Computed values

| compound | system | method | remark | energy of the heaped or upright form less the flat-lying form [eV] |
|---|---|---|---|---|
| 4-atom Mo cluster on TiN(111) terminated by a complete NH layer at the positions of the next N layer | no chemical reaction with the support | r²SCAN+rVV10 | this method missed its lab check; rests on an intact structure that is metastable against reacting with the surface; an idealized termination; the flat form isn't level | -3.09 |